Formula & System & Method & Remark & Normal kinetic energy of the O atom at 50.77 fs [eV] & Normal kinetic energy of the O atom at 64.24 fs [eV] \\
\hline
bare a-Al2O3 surface & recoil ejection of O from the surface, 1.11 nm² slab at 0 K, O launched at 12.44 eV along the outward normal from 0.71 Å below the top atom, 3 bonds to substrate Al, single run & r2SCAN molecular dynamics & a learned potential made the glass & 1.53 & 1.32 \\